DFT results

Task: estimate the r²SCAN+D3(BJ) result for a nanosheet of V2Sn2S5Se3 in Cm (1-layer).
Answer: heat of formation -0.61 eV atom⁻¹

Q: What does DFT (PBEsol) give for MgCd3Zn2Te2Se4 in Cm?
A: The heat of formation is -0.59 eV atom⁻¹.

Q: What does DFT (PBEsol) give for KAlSeTe in I212121?
A: The heat of formation is -0.88 eV atom⁻¹.

Task: estimate the DFT (PBEsol) result for Ti3Se in Pm-3n.
Answer: heat of formation -0.47 eV atom⁻¹

Q: What does HSE06 hybrid DFT give for PdNi2Sn4 in R-3m (remark: doubtful: it includes the strain energy of another functional's geometry)?
A: The heat of formation is -0.35 eV atom⁻¹.

Task: estimate the rev-vdW-DF2 result for Hf3Zr2S6Se4 in Cm.
Answer: heat of formation -1.57 eV atom⁻¹

Q: What does HSE06 hybrid DFT give for Cs4Re6Se13 in C2/c (remark: doubtful: it includes the strain energy of another functional's geometry)?
A: The heat of formation is -0.78 eV atom⁻¹.

Task: estimate the DFT (PBEsol) result for Ti2CoNi in Amm2.
Answer: heat of formation -0.40 eV atom⁻¹

Task: estimate the HSE06+D3(BJ) result for a nanosheet of TiVPtSe6 in Cm (1-layer) (remark: doubtful: it includes the strain energy of another functional's geometry).
Answer: heat of formation -0.63 eV atom⁻¹

Q: What does r2SCAN meta-GGA give for Sc4Zn3Si in R-3m?
A: The heat of formation is -0.50 eV atom⁻¹.

Task: estimate the PET-OMat-S (machine-learned potential) result for Nb3MoRu in Cmcm.
Answer: heat of formation -0.19 eV atom⁻¹

Task: estimate the r2SCAN meta-GGA result for La2Ni3Au4 in Fmmm.
Answer: heat of formation -0.51 eV atom⁻¹

Task: estimate the r²SCAN+rVV10 result for Ru2Co2CuAl5 in P4/mmm (remark: doubtful: it includes the strain energy of another functional's geometry).
Answer: heat of formation -0.56 eV atom⁻¹

Task: estimate the DFT-LDA result for PdAu3In2 in C2/m (remark: doubtful: it includes the strain energy of another functional's geometry).
Answer: heat of formation -0.19 eV atom⁻¹

Q: What does PET-OMat-S (machine-learned potential) give for In3Ga2Te3Se2 in I4/mmm?
A: The heat of formation is -0.30 eV atom⁻¹.

Task: estimate the HSE06 hybrid DFT result for Ti3SiO8 in P3m1.
Answer: heat of formation -3.13 eV atom⁻¹

Task: estimate the r2SCAN meta-GGA result for La5Pb2O12 in C2/m.
Answer: heat of formation -2.73 eV atom⁻¹

Q: What does DFT (PBEsol) give for Cs2Li3Br5 in C2/m?
A: The heat of formation is -1.76 eV atom⁻¹.

Q: What does PBEsol+D3(BJ) give for Ag3Al in C2/m (remark: doubtful: it includes the strain energy of another functional's geometry)?
A: The heat of formation is -0.07 eV atom⁻¹.

Task: estimate the AM05 result for Ga5P4As in I-4m2 (remark: doubtful: it includes the strain energy of another functional's geometry).
Answer: heat of formation -0.39 eV atom⁻¹

Task: estimate the SCAN result for RhGa4Al in I4/mcm (remark: doubtful: it includes the strain energy of another functional's geometry).
Answer: heat of formation -0.41 eV atom⁻¹

Q: What does DFT-LDA give for VPtSSe3 in Cm (remark: doubtful: it includes the strain energy of another functional's geometry)?
A: The heat of formation is -0.52 eV atom⁻¹.

Task: estimate the r2SCAN meta-GGA result for In3Au2P5 in C2/m.
Answer: heat of formation 0.06 eV atom⁻¹

Task: estimate the PET-OMat-S (machine-learned potential) result for GaAl5P4As2 in P3m1.
Answer: heat of formation -0.54 eV atom⁻¹

Q: What does DFT (PBEsol) give for Mg5Rh6Si in Cmmm?
A: The heat of formation is -0.57 eV atom⁻¹.

Task: estimate the MACE-MPA-0 (machine-learned potential) result for Ba3Sr3Ge2O2 in R-3m.
Answer: heat of formation -1.37 eV atom⁻¹

Task: estimate the HSE06 hybrid DFT result for Ba2FeNbO6 in Fm-3m (remark: not the ground state).
Answer: heat of formation -2.77 eV atom⁻¹

Task: estimate the DFT (PBEsol) result for BaIrO2 in Cmcm.
Answer: heat of formation -1.62 eV atom⁻¹

Task: estimate the DFT (PBEsol) result for CuAuAl2Se4 in I-4.
Answer: heat of formation -0.52 eV atom⁻¹

Q: What does r2SCAN meta-GGA give for Ti2MoAl8Ni in P3m1?
A: The heat of formation is -0.33 eV atom⁻¹.

Task: estimate the PET-OMat-S+D3(BJ) (machine-learned potential) result for a sheet of Hf3S5Te in P31m (1 layer).
Answer: heat of formation -1.46 eV atom⁻¹

Task: estimate the N12 result for LaRh2Si2 in I4/mmm (remark: doubtful: it includes the strain energy of another functional's geometry).
Answer: heat of formation -1.19 eV atom⁻¹